Simulation summary

* Sc<sub>4</sub>InGa<sub>3</sub>N<sub>8</sub> (scandium indium gallium nitride) (No. 156), neutral N vacancy defect (site 7 of 8), 48-atom supercell: DD-r2SCANH computed HOMO-LUMO gap 0.000 eV
* PbCd<sub>2</sub>ZnSe<sub>4</sub> (lead cadmium zinc selenide) (No. 8), substitutional In on the Zn site, sublattice concentration 1/4: HSE06 hybrid DFT computed HOMO-LUMO gap 0.000 eV
* Pb<sub>8</sub>S<sub>3</sub>SeTe<sub>4</sub> (No. 166): DD-RSH-CAM+SOC computed HOMO-LUMO gap 0.164 eV
* Sb<sub>4</sub>Te<sub>3</sub> (No. 166), substitutional Cd on the Sb site (3-fold site), sublattice concentration 1/16: optB86b-vdW computed HOMO-LUMO gap 0.000 eV